Calculated properties

r2SCAN on r2SCAN+rVV10 geometries run on vacuum-separated Hf0.5Zr0.5O2 (-111) slab containing 2 cation layers and constructed from the monoclinic structure (space group P21/c), alternating Hf/Zr layers, coverage of 4 H2O per 44 Å² surface cell on each side (remark: the same calculation in r2SCAN+rVV10 missed its lab check) finished: surface energy (mean of both faces, relative to the crystal and free H2O at 0 K) = -0.42 J m⁻², integral adsorption energy per H2O, starting from the uncovered film (negative for exothermic uptake) = -1.087 eV
r2SCAN+rVV10 run on clean Ru(0001) surface, tricarbonyl(trimethylenemethane)ruthenium adsorbed on a full inhibitor layer of benzaldehyde (bound by benzaldehyde → C7H5O* + ½ H2; 2.5 per nm²), supercell area of 1.57 nm² (remark: not checked against measurements) finished: adsorption energy for molecular (undissociated) adsorption, negative if favorable = -0.76 eV
harmonic transition-state theory on rev-vdW-DF2 run on the reaction CH3CCH* → CH2CCH* + H* on Mo(111) (remark: this method missed its lab check on barriers) finished: 200 °C forward rate constant, log10(k/s⁻¹) = 9.0, 300 °C forward rate constant, log10(k/s⁻¹) = 9.6, 400 °C forward rate constant, log10(k/s⁻¹) = 10.0, log10 of the reverse rate coefficient in s⁻¹ per surface site at 300 °C, for unit coverages of the reacting species = 5.4, log10 γ at 300 °C, γ = reaction probability per gas-surface collision = 0.0
rev-vdW-DF2 run on Al(N(CH3)2)2(Me-amd)* → Al(N(CH3)2)2* + Me-amd* on the Al/Ni-terminated NiAl(110) surface, Me-amd: N,N'-dimethylacetamidinate (remark: this method puts whole depositions too far uphill) finished: reaction energy for separately adsorbed reactants and products = 0.08 eV
PBEsol on HSE06 geometries run on beta-Ga2O3 [No. 12], Cr_{Ga}, charge +1, spin 1, on the Ga site with 6 O at a mean 2.00 Å, about Cs symmetry, nucleus: Ga with 6 O at 1.93 to 2.10 Å, 3.06 Å from the atom with the most spin, mean of 2 alike finished: ⁶⁹Ga quadrupole coupling constant = 15.6 MHz, spin-up minus spin-down electron count in the atom's Voronoi cell = 0.008 electrons
r2SCAN + transition-state theory with r2SCAN vibrations run on AuAl [No. 11], V_{Al}, β = 92° (remark: this method missed its lab check on diffusion in compounds) finished: lg D of the migrating defect in the [010] direction (b axis), D in cm² s⁻¹, 300 °C = -7.9
LAK on r2SCAN geometries run on a-In–Ga–Zn–O with cation ratio In:Ga:Zn = 1:1:4, Ga atom (neighbours O at 1.83, 1.86, 1.87 and 1.90 Å; nearest metal In at 3.08 Å; 2.41 Å from the defect) at interstitial H (charge +1; as a hydroxyl; nearest metals Ga at 2.4 Å, Zn at 2.6 Å, In at 2.6 Å, Ga at 3.1 Å and Ga at 3.5 Å) (remark: such values missed their lab check; a learned potential made the glass; the sign means little, as η is near 1) finished: ⁷¹Ga quadrupole coupling constant (C_Q) = -16.0 MHz, η_Q = 0.95
RPBE//rev-vdW-DF2 run on decomposition of adsorbed CHCC to adsorbed CH and adsorbed C2 on the W(110) surface (remark: not checked against measurements) finished: reaction energy for separately adsorbed reactants and products = -1.31 eV
r2SCAN run on melt-quenched SiC thin film on bcc Mo(110), surface cell of 112 Å², layer of 45 atoms/nm², ensemble average over 2 samples (remark: a learned potential made the layer) finished: average interfacial Mo-C bond length (added atoms to substrate) = 2.20 Å, average interfacial Mo-Si bond length (added atoms to substrate) = 2.71 Å
CCSD(T)//ωB97X-D3(BJ) run on reaction RhCl2(OH)(g) + e⁻ → RhCl2⁻(g) + OH(g) (remark: not checked against measurements; some of this molecule's thresholds have a large triples correction; a ground state's spin is unsure) finished: thermodynamic energy threshold E_thr at 0 K = -1.08 eV
r2SCAN on r2SCAN+rVV10 geometries run on bare NiSi (010) substrate (Pnma axes, b < a, c), C atom (in C6H18N3Si; bonded to 3 H and N; one of 6 alike) of reacted SiH(NMe2)3 (split into C6H18N3Si (on Si) and H (on Ni)), 0.89 nm⁻² coverage (remark: the thin slab distorts; the surface is metastable, as it has a lower form; other products may be lower) finished: C Bader charge (ground state) = 0.30 e, range (max − min) of C 1s shifts over like atoms in the initial-state approximation = 0.68 eV
HSE06 run on Cr3Si-type Nb3Al (remark: not checked against measurements; the lattice has imaginary phonons at 295 K in one or more functionals; this method has a lower state, which isn't used) finished: A_FS (sum of spin-up and spin-down) = 40.7 Å⁻², mean Fermi velocity v_F = 3.45 ×10⁵ m/s, density of states at the Fermi level = 1.51 states/(eV atom)